At the r2SCAN + Landauer transport level, Mo guest atoms at the symmetric (10-12)[1-210] tilt boundary of hcp Ru (substituting for Ru, 1.46 solute atoms per nm²) (remark: this method missed its lab check on pure metals' clean boundaries; may not be converged) shows an additional specific resistance due to the solute of 0.002 fΩ m², a RA of 0.546 fΩ m², a mean electron reflectivity of 48.8 % and a ballistic Landauer conductance per unit area of 0.8932 ×10¹⁵ S/m².
At the r2SCAN + Landauer transport level, N at the asymmetric 31° grain boundary (-5 -3 4)/(-3 2 1) in θ-CuAl2 (lowest arrangement found, 3.63 solute atoms per nm²) (remark: this method missed its lab check on pure metals' clean boundaries; the solute changed the boundary's structure) shows an additional specific resistance due to the solute of 0.275 fΩ m², a RA of 1.27 fΩ m², a mean electron reflection probability for incidence from the (-5 -3 4) grain of 55.4 %, a mean electron reflection probability for incidence from the (-3 2 1) grain of 54.0 % and a ballistic Landauer conductance per unit area of 0.4292 ×10¹⁵ S/m².
At the r2SCAN + Landauer transport level, Ru substituting for Ti at the (011) twin boundary in C54 TiSi2 (3.53 solute atoms per nm², with a the shortest axis and c the longest) (remark: this method missed its lab check on pure metals' clean boundaries; the solute hardly binds there; the solute's site lies off the boundary plane; may not be converged) shows an additional specific resistance due to the solute of 1.93 fΩ m², a RA of 2.75 fΩ m², a mean electron reflectivity of 62.7 % and a ballistic Landauer conductance per unit area of 0.2279 ×10¹⁵ S/m².
According to r2SCAN + Landauer transport, the fcc Cu Σ11 (113)[1-10] symmetric tilt GB with S at the boundary (substituting for Cu, 3.14 solute atoms per nm²) (remark: this method missed its lab check on pure metals' clean boundaries; may not be converged) has an additional specific resistance due to the solute of 0.416 fΩ m², a RA of 0.481 fΩ m², a mean electron reflectivity of 35.2 % and a ballistic Landauer conductance per unit area of 0.7330 ×10¹⁵ S/m².
According to r2SCAN + Landauer transport, O_i at the fcc Rh asymmetric Σ75 (3 -4 0)/(2 -11 10) GB (52.2° misorientation) (site ranked 20 of 164 from the most stable by a learned potential, 0.92 solute atoms per nm²) (remark: this method missed its lab check on pure metals' clean boundaries; the solute changed the boundary's structure) has an additional specific resistance due to the solute of 0.006 fΩ m², a RA of 0.420 fΩ m², a mean electron reflection probability for incidence from the (3 -4 0) grain of 49.7 %, a mean electron reflection probability for incidence from the (2 -11 10) grain of 49.2 % and a ballistic Landauer conductance per unit area of 1.178 ×10¹⁵ S/m².
According to LAK + Landauer transport, aluminum replacing ruthenium at an asymmetric Σ27 (1 -4 1)/(-11 -4 5) grain boundary with 35.4° misorientation in CsCl-structured RuAl (lowest arrangement found, 7.06 antisite atoms per nm²) (remark: the same calculation in r2SCAN missed its lab check on pure metals' clean boundaries; includes any change in the boundary's own structure; a lower structure may exist; may depend on the cell's size) has an additional specific resistance due to the solute of 1.26 fΩ m².
At the r2SCAN + Landauer transport level, the fcc Ir Σ11 (113)[1-10] symmetric tilt GB with Co at the boundary (substituting for Ir, 1.17 solute atoms per nm²) (remark: this method missed its lab check on pure metals' clean boundaries; what a magnetic solute adds depends strongly on the functional; may not be converged) shows an additional specific resistance due to the solute of 0.044 fΩ m², a RA of 0.328 fΩ m², a mean electron reflectivity of 40.1 % and a ballistic Landauer conductance per unit area of 1.221 ×10¹⁵ S/m².
According to PBEsol + Landauer transport, the Σ5 (310)[001] symmetrical tilt grain boundary of CsCl-type NiAl with interstitial hydrogen (1.29 solute atoms per nm²) (remark: the same calculation in r2SCAN missed its lab check on pure metals' clean boundaries) has an additional specific resistance due to the solute of 0.017 fΩ m², a RA of 0.573 fΩ m², a mean electron reflectivity of 36.6 % and a ballistic Landauer conductance per unit area of 0.6382 ×10¹⁵ S/m².
At the r2SCAN + Landauer transport level, W at the Σ19 (116)[1-10] symmetric tilt grain boundary in bcc Mo (substituting for Mo, 1.63 solute atoms per nm²) (remark: this method missed its lab check on pure metals' clean boundaries; the solute hardly binds there; the solute's site lies off the boundary plane; may not be converged) shows an additional specific resistance due to the solute of 0.017 fΩ m², a RA of 0.868 fΩ m², a mean electron reflectivity of 51.7 % and a ballistic Landauer conductance per unit area of 0.5960 ×10¹⁵ S/m².
According to PBEsol + Landauer transport, Cu substituting for Si at the (112)[1-10] symmetric tilt grain boundary in C11b MoSi2 (4.89 solute atoms per nm²) (remark: the same calculation in r2SCAN missed its lab check on pure metals' clean boundaries; may not be converged; sensitive to the cell, as the crystal has few channels) has an additional specific resistance due to the solute of 3 fΩ m², a RA of 16.7 fΩ m², a mean electron reflectivity of 70.7 % and a ballistic Landauer conductance per unit area of 0.04236 ×10¹⁵ S/m².
According to r2SCAN + Landauer transport, F at the asymmetric 61.9° grain boundary (1 -5 5)/(-7 -1 1) (Σ17) in fluorite CoSi2 (lowest arrangement found, 3.96 solute atoms per nm²) (remark: this method missed its lab check on pure metals' clean boundaries; the solute changed the boundary's structure; a lower structure may exist; may not be converged) has an additional specific resistance due to the solute of 0.45 fΩ m², a RA of 3.42 fΩ m², a mean electron reflection probability for incidence from the (1 -5 5) grain of 73.3 %, a mean electron reflection probability for incidence from the (-7 -1 1) grain of 73.0 % and a ballistic Landauer conductance per unit area of 0.2138 ×10¹⁵ S/m².